TASK predicts that a (010)-oriented slab of BiSb₃Te₆ (≈8-Å-thick layer, indices in the ordered crystal's lattice basis) has a valence band maximum below the vacuum level of 4.9 eV.

HSE06 predicts that the (101) surface of Ti3MoCo2 (P4/mmm) (8.6 Å film) has a work function φ of 4.0 eV.